AlIn2Zr3 (#123), Al_Zr[0] (next to 8 In and 4 Zr), 24-atom cell, from the pure elements
functional: HSE06 hybrid DFT
remark: doubtful: it includes the strain energy of another functional's geometry
formation energy E_f: 0.59 eV

V2Ta4Si5 (#15), Ge_Si (next to 3 Si, 5 Ta and 2 V), 1 in 20
functional: HSE06 hybrid DFT
substitutional energy: 0.58 eV

MnCuCs2Cl6 (#139)
functional: r2SCAN meta-GGA
unit-cell parameter a: 7.211 Å
unit-cell parameter c: 9.935 Å
mass per unit volume: 3.838 g/cc
nearest-neighbor distance averaged over all atoms: 2.587 Å
mean Cl NN distance: 2.350 Å

Al2Ga2Co3 (#166), (0001) surface plane, 12.8 Å film
functional: PET-OMat-S (machine-learned potential)
γ_surf: 1.22 J/m²

NiVO4 (C2/c), neutral O vacancy (3-fold site), 36-atom cell
functional: DFT (PBEsol)
largest local spin magnetic moment μ_spin: 1.115 Bohr magnetons

ZnLaAsN (#186)
functional: HSE06 hybrid DFT
remark: doubtful: it includes the strain energy of another functional's geometry
ΔHf: -0.73 eV/atom

SnZrMg, thin film exposing the (001) face, about 8 Å thick (on the ordered crystal's own axes), with Pb for the outermost Sn
functional: DFT (PBEsol)
work function: 4.17 eV

Sn4Ca4SrBa3 (#6)
functional: HSE06 hybrid DFT
mean atomic volume: 37.6 Å3/atom

SbS (#164), S_Sb[0] (site 3 of 3), 36-atom cell
functional: rev-vdW-DF2
remark: doubtful
net magnetic moment of the simulation cell (spin only): 0.452 Bohr magnetons
largest local spin magnetic moment μ_spin: 0.021 Bohr magnetons

Al8Mn4Ca (#71), V_Al[0] (14-fold site), 26-atom cell, from the pure elements
functional: DFT (PBEsol)
remark: doubtful: it relaxed to a cell whose proportions differ from the given one's by over 8%
formation energy E_f: 2.64 eV

Al2InAs2Sb (#156), Zn_In (next to 1 As and 3 Sb), 1 in 8
functional: N12
remark: doubtful: the moment doesn't fit the electron count, so bands are partly filled on this k-mesh
net magnetic moment of the simulation cell (spin only): 0.586 Bohr magnetons
largest local spin magnetic moment μ_spin: 0.036 Bohr magnetons

ScYLa2O6 (#6), V_O[0] (site 3 of 6), 30-atom cell, from the pure elements
functional: MS-PBEl
remark: doubtful: it includes the strain energy of another functional's geometry
formation energy E_f: 6.04 eV

Sn7Ge4Si3 (#8), As_Ge (next to 3 Ge and 1 Sn), 1 in 12
functional: vdW-DF3-opt2
remark: doubtful: it includes the strain energy of another functional's geometry
substitutional energy: 0.28 eV

Sr2SnS3 (C2/c), (001) surface, 11.9 Å film
functional: optB88-vdW
calculated smallest direct gap: 2.074 eV

Ti4HfC2N3 (#12), (001) surface plane, 4.8 Å film
functional: r²SCAN+SOC
work function: 3.93 eV

Pt3Nb (#139)
functional: r2SCAN meta-GGA
ΔHf: -0.71 eV/atom

Pd3PtSe8 (#12)
functional: DFT-LDA
calculated band gap: 0.00 eV

NiSeO4 (#63), Te_Se, 1 in 6
functional: r²SCANh
calculated largest energy gap near the Fermi level: 3.168 eV
calculated gap between the highest occupied and lowest unoccupied levels: 3.168 eV
net magnetic moment of the simulation cell (spin only): 12 Bohr magnetons
largest local spin magnetic moment μ_spin: 1.747 Bohr magnetons

W4VO12 (#139), B_i[0], 34-atom cell, from the pure elements
functional: r²SCAN+D3(BJ)
remark: doubtful: it includes the strain energy of another functional's geometry
formation energy E_f: 5.24 eV

PdTa (#123)
functional: DFT (PBEsol)
B0: 230 GPa

Pt2CoSi3 (#11)
functional: HSE06 hybrid DFT
calculated band gap: 0.00 eV

Pt3GaO8 (R-3m), Si substituting for Ga, 1 in 4
functional: r²SCAN+rVV10
substitutional energy: -3.31 eV

CrB (Cmcm)
functional: HSE06 hybrid DFT
mean density of states in a window of roughly ±0.2 eV centred on EF: 0.417 states/eV per atom
⟨vF⟩: 4.889 10⁵ m/s

In2Cu2Ni2TiHf (#115), Sn_In (site 1 of 2), 1 in 8
functional: r2SCAN meta-GGA
mean density of states in a window of roughly ±0.4 eV centred on EF: 0.408 states/eV per atom